single H trapped at an O vacancy in amorphous In–Ga–O with an In:Ga cation ratio of 3:1, Fermi level at the conduction-band minimum, relative to ½O2 and ½H2
functional: HSE06
remark: a learned potential made the glass; not checked against measurements
standard deviation over sites of the formation energy (charge +1): 0.38 eV